r²SCAN gives the Li-Y-Au-Al compound LiYAuAl in No. 216 a computed smallest direct gap of 1.24 eV and a computed SOC-corrected band gap of 0.36 eV.
HSE gives the cesium cobalt scandium chloride CsCoScCl6 in No. 5 a computed smallest direct gap of 4.60 eV.
HSE predicts that C14H40N6O16 in P-1 has a computed smallest direct gap of 5.19 eV and a computed SOC-corrected band gap of 5.17 eV.
r2SCAN+rVV10 gives C6H14Cl2MnN2O4 in No. 4 a computed smallest direct gap of 3.46 eV.